Computed values

| crystal | space group | method | remark | formation energy [eV per atom] |
|---|---|---|---|---|
| Sn4Te4SSe3 | Cm | rVV10 | - | -0.20 |
| Al3InS6 | #146 | MS1 | - | -0.98 |
| Mg2CuAl | Amm2 | vdW-DF3-opt2 | - | -0.06 |
| TlGe2Sb | #122 | SCAN+rVV10 | doubtful: it includes the strain energy of another functional's geometry | 0.21 |
| InBiO4 | #63 | MS-PBEl | - | -0.86 |
| CdHg2Se3 | P3m1 | WC | doubtful: it includes the strain energy of another functional's geometry | -0.33 |
| HfZr3O8 | P1 | BEEF-vdW | - | -3.51 |
| LiScIrSb | #216 | PBEsol | - | -0.81 |
| VRuTaO6 | #102 | r2SCAN+rVV10 | doubtful: it includes the strain energy of another functional's geometry | -2.37 |
| Pt3Pd6Tl2Cd | #12 | r²SCAN | - | -0.20 |
| Cu2InGaSe4 | #121 | LDA | - | -0.44 |
| NbZn2Al | #123 | r²SCAN | - | -0.33 |
| NiCu5 | P-6m2 | HSE06 | doubtful: it includes the strain energy of another functional's geometry | 0.06 |
| Y2InN | #166 | PBEsol | - | -1.15 |
| VCu2Al | Fm-3m | PET-OMat-S (machine-learned potential) | - | -0.06 |
| SrPtSb | #194 | PET-OMAD-S (machine-learned potential) | - | -0.91 |